Within RPBE on r2SCAN+rVV10 geometries, a ferroelectric Pca2_1 Hf0.5Zr0.5O2(001) film sandwiched between Ti-terminated TiN(111) electrodes under short-circuit conditions (film 8 cation planes thick, ordered alloy, rock-salt TiN strained in-plane to the film, abrupt one-domain model, polarization measured against cubic fluorite, Pt-for-metal substitution in the electrode's first plane at the top interface, polarization away from the top interface) (remark: the same calculation in HSE06 missed its lab check; an electrode reconstructed; the film became distorted at an interface) is found to have a Φ_n (P pointing away from the interface) of 2.36 eV, a conduction-band offset from the electrode Fermi level (P toward the interface) of 0.48 eV, a p-type Schottky barrier with polarisation pointing away from the interface of 1.76 eV and a hole injection barrier at the electrode to which the polarization points of 3.65 eV.
a metal-ferroelectric-metal stack of (111)-oriented Pca2_1 Hf0.5Zr0.5O2 and Pt(111) electrodes at zero bias (6 cation planes thick, ordered alloy, fcc Pt strained to fit the film, abrupt single-domain model, polarization counted from cubic fluorite, with 1 O added for each outermost cation at its top interface, polarized away from the top interface) was studied in PBEsol with a finer k-mesh on r2SCAN+rVV10 geometries (remark: the same calculation in HSE06 missed its lab check; an electrode reconstructed), where its Φ_n (P pointing away from the interface) equals 2.68 eV, its conduction-band offset from the electrode Fermi level (P toward the interface) equals 2.13 eV, its p-type Schottky barrier with polarisation pointing away from the interface equals 1.32 eV and its hole injection barrier at the electrode to which the polarization points equals 1.88 eV.
a shorted FeCAP made of (111)-oriented Pca21 Hf0.5Zr0.5O2 and Ru(0001) electrodes (6 cation planes thick, ordered alloy, hcp Ru strained to fit the film, abrupt single-domain model, polarization counted from cubic fluorite, with Hf in place of all the outermost cations at its top interface, polarized toward the top interface) was studied in PBEsol with a finer k-mesh on r2SCAN+rVV10 geometries (remark: the same calculation in HSE06 missed its lab check), where its Φ_n (P pointing away from the interface) equals 1.56 eV, its conduction-band offset from the electrode Fermi level (P toward the interface) equals 1.64 eV, its p-type Schottky barrier with polarisation pointing away from the interface equals 2.45 eV and its hole injection barrier at the electrode to which the polarization points equals 2.37 eV.